Simulation summary

| compound | symmetry | case | theory | remark | result |
|---|---|---|---|---|---|
| SrCuSF | No. 129 | sulfur antisite on the fluorine site, in the growth limit that most favours this defect | r²SCAN with HSE06 band edges | further charges may be stable | E$_{f}$(q = 0, E$_{F}$ = E$_{VBM}$) 3.39 eV; E$_{f}$(q = -1, E$_{F}$ = E$_{VBM}$) 3.71 eV |
| monoclinic NiCo2Se4 | C2/m | (20-1) surface, ending in Se over Co | DFT-r2SCAN | - | work function Φ 5.25 eV |
| Sr$_{8}$PtSi$_{2}$O$_{14}$ | No. 5 | (20$\bar{1}$) slab, O termination above SiO | DFT-r2SCAN | - | surface energy per unit area 1.02 J/m2 |
| TiMoCu | No. 129 | (100) slab, TiMoCu termination above TiMoCu | DFT-r2SCAN | - | directionally averaged tensile surface stress 2.3 N/m |